DFT results

At the hybrid DFT (HSE06) level, Sc1 Se3 Tl1 Zn1 (R3m, No. 160) (elements: metals) shows a lowest E_f (antisite pair) of 1.45 eV.

According to DFT (r2SCAN), C3 Ta1 W2 (P-62m, No. 189) has a magnetic moment of 0.00 μ_B/atom.

According to r2SCAN+rVV10, the (01-15) antimony(III) azide surface (R-3, No. 148) has a surface energy per unit area of 0.19 J/m².

According to DFT (r2SCAN), O6 Rb3 Sn4 Tl1 (R3, No. 146) has a calculated energy gap of 1.74 eV.